First-principles data

| Formula | Symmetry | Case | Theory | Surface energy [J/m²] |
|---|---|---|---|---|
| AlCoMn2 | F-43m | (111) facet | r²SCAN | 2.41 |